{"formula": "bixbyite In₂O₃", "case": "H at an interstitial site paired with an O interstitial, charge 0, spin 1/2, about C1 symmetry, nucleus: In with 6 O at 2.17 to 2.24 Å, 2.64 Å from the atom with the most spin", "xc": "DD-PBE0 on HSE06 geometries", "remark": "this charge is never the stable one; the isotropic part lacks core polarization", "isotropic part of the ¹¹⁵In hyperfine interaction [MHz]": -48.6, "¹¹⁵In anisotropic HF coupling A_aniso (A∥ = A_iso + 2A_aniso) [MHz]": -1.87}